{"compound": "Mg2Ge2As3P", "space_group": "C2", "method": "r2SCAN", "calculated density [g/cc]": 3.899, "average distance from each atom to its closest neighbor [angstrom]": 2.427, "a [angstrom]": 12.42, "b [angstrom]": 5.927, "lattice parameter c [angstrom]": 5.885, "β angle of the conventional unit cell [deg]": 117.8}
{"compound": "Ba2PtNiSe6", "space_group": "Fm-3m", "method": "r2SCAN", "calculated density [g/cc]": 6.753, "average distance from each atom to its closest neighbor [angstrom]": 2.665, "a [angstrom]": 9.953, "Se-site bond length averaged over the 2 nearest neighbours [angstrom]": 2.488}
{"compound": "CdCuAs", "space_group": "I4_1md", "method": "r2SCAN", "calculated density [g/cc]": 7.307, "average distance from each atom to its closest neighbor [angstrom]": 2.543, "a [angstrom]": 3.962, "lattice parameter c [angstrom]": 14.53, "Cd-site bond length averaged over the 12 nearest neighbours [angstrom]": 3.081}
{"compound": "NaSr3Ta2O9", "space_group": "P-3m1", "method": "r2SCAN", "calculated density [g/cc]": 6.417, "average distance from each atom to its closest neighbor [angstrom]": 2.144, "a [angstrom]": 5.750, "lattice parameter c [angstrom]": 7.156, "Sr-site bond length averaged over the 12 nearest neighbours [angstrom]": 2.894}
{"compound": "cubic niobium(IV) carbide", "method": "r2SCAN", "calculated density [g/cc]": 7.745, "average distance from each atom to its closest neighbor [angstrom]": 2.241, "a [angstrom]": 4.481, "Nb-site bond length averaged over the 6 nearest neighbours [angstrom]": 2.241, "observed": "density 7.82 g/cm³ (cubic, theoretical (fully dense)), a = 4.47 Å (face centered cubic)"}
{"compound": "Sr4PdAg3", "space_group": "R-3m", "method": "r2SCAN", "calculated density [g/cc]": 5.693, "average distance from each atom to its closest neighbor [angstrom]": 3.275, "a [angstrom]": 5.449, "lattice parameter c [angstrom]": 26.57, "Pd-site bond length averaged over the 8 nearest neighbours [angstrom]": 3.286}
{"compound": "Sn4Zn2S3Se3", "space_group": "C2/m", "method": "r2SCAN", "calculated density [g/cc]": 5.521, "average distance from each atom to its closest neighbor [angstrom]": 2.715, "a [angstrom]": 20.81, "b [angstrom]": 3.929, "lattice parameter c [angstrom]": 7.291, "β angle of the conventional unit cell [deg]": 108.7}
{"compound": "CrAl2", "space_group": "Pnma", "system": "alternating spin-up and spin-down (010) planes", "method": "r2SCAN", "calculated density [g/cc]": 3.974, "average distance from each atom to its closest neighbor [angstrom]": 2.683}
{"compound": "InBPSb", "space_group": "P-4m2", "method": "PBEsol", "calculated density [g/cc]": 5.644, "average distance from each atom to its closest neighbor [angstrom]": 2.328, "a [angstrom]": 3.347, "lattice parameter c [angstrom]": 14.62, "B-site bond length averaged over the 4 nearest neighbours [angstrom]": 2.091}
{"compound": "A15 V3Co", "system": "[001] axis strained uniaxially by -1%", "method": "r2SCAN", "calculated density [g/cc]": 7.193, "average distance from each atom to its closest neighbor [angstrom]": 2.367, "shortest V nearest-neighbour distance [angstrom]": 2.285, "maximum first-shell V–neighbour separation r_max [angstrom]": 2.827, "mean transverse strain ε_trans [%]": 0.222}
{"compound": "zinc-blende InSb", "space_group": "F-43m", "system": "-1.6% biaxial strain in the (110) plane", "method": "r2SCAN", "calculated density [g/cc]": 5.689, "average distance from each atom to its closest neighbor [angstrom]": 2.812, "shortest Sb nearest-neighbour distance [angstrom]": 2.812, "maximum first-shell Sb–neighbour separation r_max [angstrom]": 2.829, "out-of-plane strain ε⊥ for the (110) orientation [%]": 1.113, "observed": "unstrained InSb (F-43m): density 5.775 g/cm³ (298 K)"}
{"compound": "Sr3Sb2P", "space_group": "P-62m", "method": "r2SCAN", "calculated density [g/cc]": 4.321, "average distance from each atom to its closest neighbor [angstrom]": 2.955, "a [angstrom]": 8.604, "lattice parameter c [angstrom]": 6.442, "Sr-site bond length averaged over the 6 nearest neighbours [angstrom]": 3.308}
{"compound": "Pb7SnTe8", "space_group": "Fm-3m", "method": "r2SCAN", "calculated density [g/cc]": 7.770, "average distance from each atom to its closest neighbor [angstrom]": 3.245, "a [angstrom]": 13.03, "Te-site bond length averaged over the 6 nearest neighbours [angstrom]": 3.258}
{"compound": "Os2Al3Ga", "space_group": "C2", "method": "r2SCAN", "calculated density [g/cc]": 10.60, "average distance from each atom to its closest neighbor [angstrom]": 2.577, "a [angstrom]": 4.682, "b [angstrom]": 8.062, "lattice parameter c [angstrom]": 4.982, "β angle of the conventional unit cell [deg]": 117.8}
{"compound": "SrMgS2", "space_group": "Pmmn", "method": "r2SCAN", "calculated density [g/cc]": 3.134, "average distance from each atom to its closest neighbor [angstrom]": 2.589, "a [angstrom]": 4.019, "b [angstrom]": 4.956, "lattice parameter c [angstrom]": 9.364, "Sr-site bond length averaged over the 7 nearest neighbours [angstrom]": 3.143}
{"compound": "Y2O", "space_group": "I4_1/amd", "method": "r2SCAN", "calculated density [g/cc]": 5.317, "average distance from each atom to its closest neighbor [angstrom]": 2.385, "a [angstrom]": 4.753, "lattice parameter c [angstrom]": 10.72, "Y-site bond length averaged over the 3 nearest neighbours [angstrom]": 2.418}
{"compound": "PbHg4S2Se3", "space_group": "Imm2", "method": "r2SCAN", "calculated density [g/cc]": 7.256, "average distance from each atom to its closest neighbor [angstrom]": 2.661, "a [angstrom]": 4.373, "b [angstrom]": 4.375, "lattice parameter c [angstrom]": 31.36, "Pb-site bond length averaged over the 4 nearest neighbours [angstrom]": 2.940}
{"compound": "rock-salt strontium monoxide", "space_group": "Fm-3m", "system": "+1% equibiaxial strain in (110)", "method": "HSE06", "calculated density [g/cc]": 4.923, "average distance from each atom to its closest neighbor [angstrom]": 2.588, "shortest O nearest-neighbour distance [angstrom]": 2.588, "maximum first-shell O–neighbour separation r_max [angstrom]": 2.609, "out-of-plane strain ε⊥ for the (110) orientation [%]": -0.607, "observed": "unstrained SrO (Fm-3m): density 5.04 g/cm³"}
{"compound": "BaCa2ZnSnSiO8", "space_group": "P3", "method": "r2SCAN", "calculated density [g/cc]": 4.861, "average distance from each atom to its closest neighbor [angstrom]": 1.937, "a [angstrom]": 5.583, "lattice parameter c [angstrom]": 7.058, "Zn-site bond length averaged over the 6 nearest neighbours [angstrom]": 2.113}
{"compound": "CsCl3", "space_group": "R-3m", "method": "PBEsol", "calculated density [g/cc]": 2.088, "average distance from each atom to its closest neighbor [angstrom]": 2.576, "a [angstrom]": 5.657, "Cs-site bond length averaged over the 6 nearest neighbours [angstrom]": 3.463}
{"compound": "Cd2Be4Se3Te3", "space_group": "P3m1", "method": "PBEsol", "calculated density [g/cc]": 5.280, "average distance from each atom to its closest neighbor [angstrom]": 2.379, "a [angstrom]": 3.994, "lattice parameter c [angstrom]": 20.05, "Be-site bond length averaged over the 4 nearest neighbours [angstrom]": 2.389}
{"compound": "Cu2Cr3SbS8", "space_group": "R-3m", "method": "r2SCAN", "calculated density [g/cc]": 4.358, "average distance from each atom to its closest neighbor [angstrom]": 2.330, "a [angstrom]": 7.042, "lattice parameter c [angstrom]": 17.60, "Sb-site bond length averaged over the 6 nearest neighbours [angstrom]": 2.533}
{"compound": "In2GeO", "space_group": "I-42d", "method": "r2SCAN", "calculated density [g/cc]": 6.066, "average distance from each atom to its closest neighbor [angstrom]": 2.348, "a [angstrom]": 5.491, "lattice parameter c [angstrom]": 11.56, "In-site bond length averaged over the 2 nearest neighbours [angstrom]": 2.262}
{"compound": "rock-salt zinc(II) sulfide", "method": "r2SCAN", "calculated density [g/cc]": 4.990, "average distance from each atom to its closest neighbor [angstrom]": 2.531, "a [angstrom]": 5.062, "Zn-site bond length averaged over the 6 nearest neighbours [angstrom]": 2.531, "observed": "ZnS (wurtzite, P63mc): density 4.1 g/cm³ (synthetic)"}